Calculated properties

formula & theory & remark & reaction enthalpy at 298 K [kJ/mol] \\
\hline
metathesis reaction SiH3N(CH3)2 + BCl3 → SiH2ClN(CH3)2 + BHCl2 in the gas phase & PBE0-D3(BJ)//ωB97X-D3(BJ) & not checked against measurements & -38.4 \\